DFT results

| crystal | symmetry | system | method | result |
|---|---|---|---|---|
| InSb₃S₆ | Cmc2₁, orthorhombic | - | r2SCAN+rVV10 | depth of the self-trapped hole's level 0.61 eV; hole self-trapping energy 0.19 eV |
| NaLa₂FeO₆ | P2₁/c, monoclinic | - | r2SCAN+rVV10 | volume 12.2 Å³/atom |
| Mg₇Nb₁₈O₃₆ | P-3m1, trigonal | - | r2SCAN meta-GGA | energy of formation -2.66 eV/atom |
| PtSbAs | P2₁3, cubic | start: r²SCAN | GW (G0W0 from r2SCAN) | calculated band gap 0.42 eV |
| PtZnSi | F-43m, cubic | - | r2SCAN, harmonic | lowest optical phonon at Γ (negative if imaginary) by r2SCAN 190 cm⁻¹; highest phonon at Γ without the LO shift by r2SCAN 237 cm⁻¹; lowest phonon among the waves that double the cell (negative if imaginary) by r2SCAN 35 cm⁻¹; most imaginary phonon (negative, or 0 if there is none) by r2SCAN 0 cm⁻¹; top of the phonon spectrum by r2SCAN 282 cm⁻¹; mean phonon frequency by r2SCAN 167 cm⁻¹ |
| Mg₈TiHg₇ | P4/mmm, tetragonal | - | r2SCAN meta-GGA | largest atomic moment 1.48 μB; magnetisation 0.00 T; size of the spin polarisation at Fermi level 0.00 %; lead of parallel spins over the best other order -68 meV per magnetic atom |
| In₁₄NbTe₁₄ | P-1, triclinic | - | r2SCAN+rVV10 | shear modulus 15 GPa; Young's modulus 38 GPa |
| silver metaborate | P2₁/c, monoclinic | - | HSE06 hybrid DFT | calculated band gap 3.11 eV |
| LuZr₂NiPt₂Sn₂Bi | C222₁, orthorhombic | - | r2SCAN meta-GGA | shear modulus 64 GPa; Young's modulus 164 GPa |
| LaBiOSe₂ | P4/nmm, tetragonal | - | optB86b-vdW | volume 25.0 Å³/atom |
| K₂Hg(11-20) surface | P6₃/mmc, hexagonal | - | r2SCAN+rVV10 | surface energy 0.07 J/m2 |
| BaY2ZnO5 | Pnma | - | r2SCAN+rVV10 | density 6.19 g/cm³; energy above competing phases -2 meV/atom; cohesive energy 6.19 eV/atom |